At the level of a mean-field microkinetic model on optB88-vdW//rev-vdW-DF2 (worse than guessing on published processes), thermal ALD of Ni2Al3 on Al-terminated Ni2Al3(10-11) from Ni(iPr-dad)2, then Al(CH3)3, then H2 (doses: 10 Pa for 2 s then 100 Pa for 10 s then 100 Pa for 10 s, with 5 s purges, iPr-dad: 1,4-diisopropyl-1,4-diazabutadiene) (remark: this model missed its lab check; the precursor already loosens a ligand as it lands; the model has no sink for the precursor's carbon, so any that stays limits growth; saturation is unsure, as dense layers rebuild the surface; no growth of Ni2Al3, with solid AlN favoured; that may be false, as this functional puts deposition too far uphill; the amount may depend on the film's assumed reach) shows a net Al GPC at 100 °C of 0.00 atoms/nm² and a net Ni GPC at 100 °C of 0.00 atoms/nm².